First-principles data

At the GFN1-xTB (tight binding) level, Ga6N5P (#8) shows a lowest zone-center optical phonon frequency (negative if imaginary) of 68.72 cm-1.
According to PBE+SOC, B2 WMo (Pm-3m) has a density of states N(E) averaged over approximately E_F ± 0.2 eV of 0.540 states/eV per atom and an average Fermi velocity of 5.853 10⁵ m/s.
According to r²SCAN, W2MoGe3Si3 (#107) has a lattice constant a of 3.267 Å, a c lattice constant of 24.01 Å, a crystallographic density D_x of 9.925 g/cm³ and a ⟨d_NN⟩ of 2.611 Å.
Experimentally, TaB2 (P6/mmm) has a formation enthalpy of -209.2 kJ/mol (hexagonal, 298 K). At the WC level, AlB2-type TaB2 (P6/mmm) shows a formation energy of -0.7 eV/atom.
At the vdW-DF-cx level, Ta4WTiC6 (#12) shows a density of states N(E) averaged over approximately E_F ± 0.4 eV of 0.326 states/eV per atom.
At the LAK level, ordered Zr0.5Ti0.5Si (#10) shows a formation energy of -0.4 eV/atom.
According to GGA-PBE, Cd3ZnTe2Se2 (Cmm2) (-0.5% biaxial strain in the (010) plane) has an electron effective mass m* of 0.05 mₑ.
At the GGA-PBE level, BiNbC2 (P63mc) (remark: doubtful: it includes the strain energy of another functional's geometry) shows a formation energy of 0.8 eV/atom.